DFT results

bare ruthenium(0001), tris(tert-butoxy)(hydroxy)silane adsorbed on a full inhibitor layer of butanethiol (bound by BuSH → C4H9S* + ½ H2; 5.7 per nm²), less one molecule per cell,, 1.57 nm² cell by r2SCAN+rVV10 → interatomic distance of the closest molecule–inhibitor hydrogen–hydrogen pair 2.03 Å, vertical distance of the precursor's Si above the undisturbed layer's highest heavy atom 2.0 Å, q_Bader of the adsorbed molecule 0.00 e